Simulation summary

rev-vdW-DF2 gives the surface reaction Si(CH3)2(OH)_ads → Si(CH3)(OH)_ads + CH3_ads over Ru(0001) (remark: not checked against measurements) a surface reaction energy ΔE, each adsorbate in its own cell of -0.41 eV.
transition-state theory on ωB97M-V//PBE0-D3(BJ) predicts that the gas-phase reaction Hf(NMe2)3(O2CH) → HfH(NMe2)3 + CO2 (remark: not checked against measurements) has a log10 k∞ (s⁻¹) at 200 °C of -7.1, a log10 k∞ (s⁻¹) at 300 °C of -3.5 and a log10 k∞ (s⁻¹) at 400 °C of -1.0.
r2SCAN+rVV10 predicts that TiCl4 adsorbed on pristine Mo(110) (surface cell area 1.12 nm²) (remark: the adsorbed molecule has a nearly broken bond) has a molecular E_ads, negative for exothermic adsorption of -4.02 eV.
ωB97M-V without VV10//ωB97X-D3(BJ) gives gaseous Ru(EtCp)Et (name: ethyl(ethylcyclopentadienyl)ruthenium) (remark: not checked against measurements) a mean electronic polarisability at zero frequency of 20.1 Å³.
r2SCAN-D4//ωB97X-D3(BJ) predicts that the gas-phase dissociative ionization e⁻ + Si(iPr)4 → Si(iPr)3⁺ + iPr + 2 e⁻ (remark: not checked against measurements) has a 0 K thermochemical limit for the reaction of 9.02 eV.
ωB97M-V//r2SCAN+rVV10 predicts that the ligand transfer F* + Si(CH3)4 → CH3* + SiF(CH3)3, which hands CH3 to a top Al atom (originally bonded to 3 O and 3 F) on fluorinated (0001)-oriented alpha-phase Al2O3, fluorine areal density 15.3×10¹⁴ cm⁻² (1.37 nm² supercell) (remark: not checked against measurements) has an energy of adsorption before the reaction step (negative if bound) of -0.30 eV and a reaction energy from the separated reactants to the separated products, in the surface's lowest form found of 1.27 eV.
DFT-r2SCAN predicts that Pca2₁ Hf0.5Zr0.5O2 with 12.5% Sc on cation sites, compensated by vacancies on 3.12% of O sites (no applied stress, one SQS realization with cell contents Hf14Zr14Sc4O62) (remark: not checked against measurements) has a mean optical dielectric constant of 4.78.
PBE0-D3(BJ)//ωB97X-D3(BJ) predicts that the protolytic ligand substitution of TaCl5(g) with (CH3)2NNH2(g) that produces Ta(CH3N(CH3)NH)Cl4(g) and releases HCl(g) (remark: the same calculation in ωB97M-V missed its lab check on activation energies) has a H(TS) − H(separated reactants) at 298 K on the singlet (S = 0) surface of -13.7 kJ/mol.
HSE06 on r2SCAN geometries gives Ag_i in amorphous Na2Si2O5 (q = +1, midgap Fermi level, mean over the most stable site in each supercell) (remark: not checked against measurements; a learned potential made the glass) an E_sol (ref. free Ag atom) of -1.20 eV.
HSE06-D3(BJ)//r2SCAN+rVV10 predicts that the reaction Al(CH3)3(g) + H* → Al(CH3)2* + CH4(g) (exchange with a surface group; the two bonds swap partners) at a surface C atom on 4H-SiC(000-1) covered by adsorbed hydrogen (cell area 0.98 nm²) (remark: not checked against measurements) has an energy change on reactant adsorption (adsorbed minus separated) of -0.59 eV, an overall reaction energy ΔE (isolated reactants → isolated products) of -0.85 eV, a pre-desorption reaction energy E_rxn (vs. separated reactants) of -1.04 eV and an E_des of the gas-phase product of 0.19 eV.
PBE0-D3(BJ)//ωB97X-D3(BJ) gives the gas-phase dissociative electron attachment e⁻ + RuO4 → RuO3⁻ + O (remark: not checked against measurements) a 0 K thermochemical limit for the reaction of 0.63 eV.
scalar-relativistic Hartree-Fock predicts that the isolated neutral Ge–Rh diatomic system (lowest potential curve found, separated-atom asymptote set to zero) (remark: not checked against measurements) has a two-body interaction energy at 1.3 Å separation of 39.90 eV, a two-body interaction energy at 1.4 Å separation of 24.66 eV, a two-body interaction energy at 1.5 Å separation of 15.15 eV, a two-body interaction energy at 1.6 Å separation of 9.225 eV, a two-body interaction energy at 1.8 Å separation of 3.193 eV and a two-body interaction energy at 2 Å separation of 0.815 eV.
LAK on r2SCAN geometries predicts that an O vacancy (charge +1; the missing O was bonded to 2 Ga and 1 Zn; nearest metals Ga at 1.8 Å, Ga at 1.9 Å, Zn at 2.1 Å, Ga at 3.2 Å and In at 3.5 Å) in a-In–Ga–Zn–O with cation ratio In:Ga:Zn = 10:1:1 (remark: not checked against measurements; a learned potential made the glass; it may ionize in a larger cell; this form is never the stable one in HSE06) has a standard deviation of the full EPR spectrum due to In, Ga and H hyperfine splittings of 43.4 mT, an RMS field spread σB of the whole In, Ga and H EPR hyperfine pattern about its center of gravity (largest single-nucleus contribution excluded) of 32.8 mT and a participation ratio (PR) of the spin density as a fraction of a roughly 180-atom cell of 0.065.
DFT-r2SCAN gives Rh_Cu in Cu [No. 225] a relaxation volume in a 216-site supercell of 3.1 Å³, a separation between the defect atom and its nearest Cu neighbour of 2.56 Å and a Q_Bader(Rh), defect atom of -0.43 e.
DFT-r2SCAN predicts that the Σ27 (115)[1-10] symmetric tilt grain boundary in rock-salt HfN has a min. Hf-Hf interatomic distance, d_min of 3.07 Å, a min. Hf-N interatomic distance, d_min of 2.08 Å and a min. N-N interatomic distance, d_min of 2.65 Å.
rev-vdW-DF2 predicts that CH3Cl(ads) on NiSi(111) with Ni/Si termination (remark: this method missed its lab check on binding energies) has a G_ads (harmonic), 10 Pa, 200 °C of 0.66 eV, a G_ads (harmonic), 10 Pa, 300 °C of 0.86 eV and a G_ads (harmonic), 10 Pa, 400 °C of 1.06 eV.